Calculated properties

crystal, system, method, remark, net Mo growth per cycle (400 °C) [atoms/nm²], net Si growth per cycle (400 °C) [atoms/nm²]
"thermal ALD of MoSi2 on Si-terminated hexagonal MoSi2(10-11) from Mo(N(CH3)2)4, then SiHCl3, then H2", "doses: 10 Pa for 2 s then 100 Pa for 10 s then 100 Pa for 10 s, with 5 s purges", a mean-field microkinetic model on RPBE//rev-vdW-DF2 (worse than guessing on published processes), "this model missed its lab check; growth from the precursor alone may be false; the model has no sink for the precursor's carbon, so any that stays limits growth; saturation is unsure, as dense layers rebuild the surface; no growth of MoSi2; that may be false, as this functional puts deposition too far uphill", 0.00, 0.00